## Ti2PtNiAl2 (P-6m2)
DFT-PBEsol results
V/N: 14.3 Å³ per atom

## Pt5PdTe6S6 (Cm)
r²SCAN+D3(BJ) results
V/N: 21.9 Å³ per atom

## Ca4CdAu3Zn8 (Cm)
DFT-PBEsol results
ΔHf: -0.39 eV per atom

## Zr6N5 (C2/m)
vdW-DF-C09 results
remark: doubtful: it includes the strain energy of another functional's geometry
ΔHf: -2.09 eV per atom

## Ag2HgSnSe4 (Pmn21), point defect In_{Ag}, site fraction 1/8
DFT-r2SCAN results
lattice parameter a: 8.581 Å
lattice parameter b: 7.647 Å
lattice parameter c: 6.965 Å
⟨dNN⟩ (dopant site, 4-fold coordination): 2.617 Å
ΔV_atom/V_atom: 1.253 %

## InGa6P2N2Sb3 (Cm)
PET-OMat-S (machine-learned potential) results
bulk modulus K: 62 GPa

## TaTiSi2 (R-3m), (11-20) facet, 3.6-Å-thick slab
PET-OMat-S (machine-learned potential) results
surface energy per unit area: 1.74 J/m2

## rock salt tantalum monocarbide (Fm-3m), point defect Cd_{Ta}, site fraction 1/27
PET-OMat-S (machine-learned potential) results
energy of substitution: 5.16 eV

## CsRbCaCl4, thin film exposing the (100) face, thickness ≈ 8 Å, Ba substituted for the outermost Ca
DFT-HSE06 results
ionization potential: 7.03 eV

## MnS5F (P1)
DFT (LDA) results
electronic DOS in a window of about ±0.2 eV centered on the Fermi energy: 0.326 states/eV per atom
spin polarization ratio near the Fermi energy: 21.72 %
largest local spin magnetic moment μ_spin: 3.994 Bohr magnetons

## fergusonite LuNbO4 (C2/c), As substituting for O (4-fold site), 1 in 16
DFT-r2SCAN results
theoretical electronic gap between occupied and empty levels: 0.992 eV

## FeCoPt2 (I4/mmm), (100) surface, 7.5 Å film
PBEsol+DMFT results
theoretical band gap: 0.00 eV

## HfTiC2 (Pmmn)
DFT-PBEsol results
electronic DOS in a window of about ±0.2 eV centered on the Fermi energy: 0.149 states/eV per atom

## MnCr2Se4 (P-1)
DFT-PBEsol results
lattice parameter a: 3.572 Å
lattice parameter b: 6.234 Å
lattice parameter c: 6.783 Å

## YIrSi (Pnma), (010) facet, 4.2-Å-thick slab
DFT-PBEsol results
surface energy per unit area: 1.75 J/m2

## Co2Ni3PtCu8 (C2)
DFT-PBEsol results
ΔHf: 0.06 eV per atom